Calculated properties

HSE06 on r2SCAN+rVV10 geometries run on polar o-ZrO2 with 3.12% of the cations replaced by Si, no applied stress, one quasirandom Zr31SiO64 supercell, single-domain homogeneous reversal by way of the T phase (P4_2/nmc) finished: calculated band-gap energy (at the transition state) = 5.6 eV